Computed values

r2SCAN gives the (001) surface of Rb2CuCl2Br2 in Cmce (3.6 Å film) a surface energy of 0.2 J/m².
PBEsol gives Ge2Ru3V in P4/mmm, #123 a density of states within about 0.2 eV of the Fermi level of 0.537 states/eV per atom, a spin polarisation near the Fermi level of 23.80 %, a shear modulus (Hill average) of 105.3 GPa, a Young's modulus (Hill average) of 276.2 GPa, an elastic constant C11 of 378.1 GPa and an elastic constant C12 of 173.7 GPa.
HSE06 predicts that Hf2S3 in R-3, #148 has a computed band gap of 0.0 eV.
PET-MAD-S 1.6 (machine-learned potential) gives Al8CuRh2 in C2/m, #12 a lowest optical phonon at the zone centre (negative if imaginary) of 85.22 cm⁻¹.
HSE12 gives COScY in C2/m, #12 a computed band gap of 1.4 eV.
PBEsol predicts that PRuSrZn in P4/nmm, #129 has a volume of 21 Å³ per atom.
r2SCAN+SOC predicts that NbSbZr (100) in Pnma, #62 (14.7 Å slab) has a computed band gap of 0.0 eV.
LDA predicts that the neutral point defect Te_Ti in a sheet of GeTe4Ti (36-atom supercell) (remark: doubtful) has an ionization energy of 4.8 eV.